optB88-vdW//r²SCAN+rVV10 predicts that the reaction O-H* + MoCl5 → O-MoCl4* + HCl at a full inhibitor layer of CF3COOH (bound by CF3COOH + OH* → C2O2F3* + H2O; 3.4 per nm²) on a-SiO2 with a surface OH coverage of 4.1 per nm² (simulation cell cross-section 1.45 nm²) (remark: not checked against measurements; a higher saddle may lie on the way; one patch of a glass that a learned potential made; the slab has a lower form) has a transition-state energy referenced to the reactants at infinite separation of 1.65 eV, a transition-state energy relative to the adsorbed state of 2.39 eV and a ΔE‡ shift of the TS level by the inhibitor (inhibited − uninhibited, best site on each) of 2.27 eV. HSE06-D3(BJ)//r²SCAN+rVV10 predicts that the reaction N-H* + Ru(acac)3 → N-Ru(acac)2* + Hacac (Ru(acac)3 = tris(acetylacetonato)ruthenium) at a full inhibitor layer of acetic acid (bound by AcOH + NH2* → C2H3O2* + NH3; 4.3 per nm²) on a-Si3N4 slab terminated by NH2 (4.3 nm⁻²) and NH (4.3 nm⁻²) (simulation cell cross-section 1.16 nm²) (remark: not checked against measurements; from a constrained structure, not a true saddle; its edge-sharing tetrahedra may be unusually reactive; one patch of a glass that a learned potential made; the slab has a lower form) has a transition-state energy referenced to the reactants at infinite separation of 3.24 eV and a ΔE‡ shift of the TS level by the inhibitor (inhibited − uninhibited, best site on each) of 2.90 eV. rev-vdW-DF2//r²SCAN+rVV10 gives the reaction Mo(CO)6 → Mo(CO)5* + CO* at a full inhibitor layer of pivalic acid (bound by tBuCOOH → C5H9O* + O* + ½ H2; 2.6 per nm²) on clean molybdenum (110) surface (simulation cell cross-section 1.54 nm²) (remark: not checked against measurements) a transition-state energy referenced to the reactants at infinite separation of 2.43 eV, a transition-state energy relative to the adsorbed state of 2.75 eV, a ΔE‡ shift of the TS level by the inhibitor (inhibited − uninhibited, best site on each) of 7.05 eV and a reaction energy from the separated reactants to the adsorbed products of -0.13 eV. r²SCAN+rVV10 predicts that the reaction [C5H14NSi]* + Mo(NMe2)4 → NMe2* + [C5H14NSi]Mo(NMe2)3* (Mo(NMe2)4 = tetrakis(dimethylamido)molybdenum) at a full inhibitor layer of (dimethylamino)trimethylsilane (bound by SiMe3(NMe2) → SiC5H14N* + ½ H2; 2.0 per nm²) on clean tungsten (110) surface (simulation cell cross-section 1.48 nm²) (remark: not checked against measurements) has a transition-state energy referenced to the reactants at infinite separation of 2.03 eV, a transition-state energy relative to the adsorbed state of 2.63 eV and a reaction energy from the separated reactants to the adsorbed products of 0.39 eV. r²SCAN+rVV10 predicts that the reaction SiH3(NiPr2) → SiH2(NiPr2)* + H* (SiH3(NiPr2) = (diisopropylamino)silane) at a full inhibitor layer of butanethiol (bound by BuSH → C4H9S* + ½ H2; 5.7 per nm²), less one molecule per cell, on clean ruthenium (0001) surface (simulation cell cross-section 1.57 nm²) (remark: not checked against measurements; the top may be a constrained point on the way into the layer) has a transition-state energy referenced to the reactants at infinite separation of 0.39 eV. r²SCAN+rVV10 gives the reaction Mo(NMe2)4 → Mo(NMe2)3* + NMe2* (with one of the surface's OH pulled off it and onto the Mo in the product's settled form, so that the unit has no bond to the surface; Mo(NMe2)4 = tetrakis(dimethylamido)molybdenum) on a-Al2O3 with a surface OH coverage of 7.2 per nm² (simulation cell cross-section 1.11 nm²) (remark: this method missed its lab check on barriers; a higher saddle may lie on the way; a structure isn't fully relaxed; crowded by its periodic images; one patch of a glass that a learned potential made; other bonds change too; the slab has a lower form) a transition-state energy referenced to the reactants at infinite separation of -0.01 eV. optB88-vdW//r²SCAN+rVV10 gives the reaction [C4H9O3P]H* + Hf(NMe2)4 → [C4H9O3P]Hf(NMe2)3* + HNMe2 (Hf(NMe2)4 = tetrakis(dimethylamido)hafnium) at a full inhibitor layer of butylphosphonic acid (bound by BuPO3H2 → PC4H10O3* + ½ H2; 5.4 per nm²) on bare Cu(111) (1.48 nm² cell) (remark: not checked against measurements; from a constrained structure, not a true saddle) a transition-state energy referenced to the reactants at infinite separation of 1.81 eV and a transition-state energy relative to the adsorbed state of 2.56 eV. optB88-vdW//r²SCAN+rVV10 predicts that the reaction RuCp2 → C10H9Ru* + H* (by C-H scission, on the surface's metal atoms; RuCp2 = bis(cyclopentadienyl)ruthenium) at a full inhibitor layer of butanethiol (bound by BuSH → C4H9S* + ½ H2; 5.6 per nm²), less one molecule per cell, on pristine TiN(100) (simulation cell cross-section 1.78 nm²) (remark: not checked against measurements; from a constrained structure, not a true saddle; the reference layer relaxed to a lower form) has a transition-state energy referenced to the reactants at infinite separation of 3.61 eV, a transition-state energy relative to the adsorbed state of 4.27 eV and a ΔE‡ shift of the TS level by the inhibitor (inhibited − uninhibited, best site on each) of 2.93 eV. optB88-vdW//r²SCAN+rVV10 predicts that the reaction O-H* + HfCl4 → O-HfCl3* + HCl at a full inhibitor layer of butanethiol (bound by BuSH + OH* → C4H9S* + H2O; 3.0 per nm²) on hydroxylated monoclinic ZrO2(-111), with 4.5 bridging OH per nm² (1.33 nm² cell) (remark: not checked against measurements; from a constrained structure, not a true saddle; the products lie above the transition state) has a transition-state energy referenced to the reactants at infinite separation of -1.22 eV and a ΔE‡ shift of the TS level by the inhibitor (inhibited − uninhibited, best site on each) of 0.89 eV. ωB97M-V//r²SCAN+rVV10 gives the reaction O-H* + HfCl4 → O-HfCl3* + HCl at a full inhibitor layer of trimethoxy(phenyl)silane (bound by SiPh(OMe)3 + H* → SiC8H11O2* + CH4O; 2.5 per nm²) on a-HfO2 with a surface OH coverage of 6.7 per nm² (simulation cell cross-section 1.19 nm²) (remark: not checked against measurements; an unconfirmed saddle; one patch of a glass that a learned potential made; other bonds change too) a transition-state energy referenced to the reactants at infinite separation of 0.24 eV, a transition-state energy relative to the adsorbed state of 1.41 eV and a ΔE‡ shift of the TS level by the inhibitor (inhibited − uninhibited, best site on each) of 1.85 eV. r²SCAN on r²SCAN+rVV10 geometries gives the reaction Si-F + HBr → Si-Br + HF of one molecule with one Si-F bond in amorphous fluorinated silicon oxide (SiOF) with 7 at.% fluorine (simulation cell Si36F8O68) (one 1.58 Å bond taken as typical, bond lengths at the attacked Si: 1.58 Å to F and 1.60, 1.62, 1.62 Å to O, outgoing F attached to 1 Si) (remark: barely checked against measurements; the glass is a bond-switching model; probably about 0.2 eV too low, to judge by coupled cluster on molecules) an energy of the transition state with respect to the separated reactants (free molecule and glass) of 1.94 eV and a transition-state energy above the molecule's lowest state beside the bond of 2.07 eV. r²SCAN+rVV10 gives the reaction Si-C + H2 → Si-H + H-C of one molecule with one Si-C bond in OSG network (SiCOH) of composition Si32C16O48H32 whose bridging units are 25% CH2 (for one 1.87 Å Si–C bond selected for low product energy, attacked Si coordinated by 2 O and 2 C, leaving C by 2 H and 2 Si, at 107°, 111° and 116° to the breaking bond) (remark: barely checked against measurements; the glass is a bond-switching model; other bonds change too; probably about 0.2 eV too low, to judge by coupled cluster on molecules) an energy of the transition state with respect to the separated reactants (free molecule and glass) of 2.75 eV and a transition-state energy above the molecule's lowest state beside the bond of 2.87 eV.